Computed values

According to r2SCAN, CuAgIn4 (I4/mcm) has a Drude plasma energy ħΩ_p of 6.24 eV, an RMS Fermi velocity of 9.57 ×10⁵ m/s, a ρλ of 13.2 ×10⁻¹⁶ Ω m², a minimum unscreened plasma frequency of 6.09 eV, a ħω_p (max) of 6.52 eV and an electrical resistivity times electron mean free path (ρ·λ) for transport along the best axis of 12.7 ×10⁻¹⁶ Ω m². According to r²SCAN+U, Ni2Fe3Cr(PO4)6 (R3) has a V/N of 12 Å3/atom.